Crystal  Symmetry  Method  Result
La8GeP3Te4  R-3m  r2SCAN+rVV10  band centre from the Fermi level (filled shells, Ge 4p) -1.37 eV; electrons per atom (filled shells, P 3p) 3.8; band centre from the Fermi level (filled shells, P 3p) -2.57 eV; electrons per atom (filled shells, Te 5s) 1.6; band centre from the Fermi level (filled shells, Te 5s) -11.78 eV; electrons per atom (filled shells, Te 5p) 4.4
SnBa2TeSe5  Cmc21  r2SCAN+rVV10  band centre from the Fermi level (filled shells, Te 5s) -11.85 eV; electrons per atom (filled shells, Te 5p) 3.6; electrons per atom (filled shells, Se 4p) 4.8; band centre from the Fermi level (filled shells, Se 4p) -2.65 eV